First-principles data

According to PET-OMat-S (machine-learned potential), VW₂MoSi₈ in No. 47 has a formation energy of -0.40 eV per atom.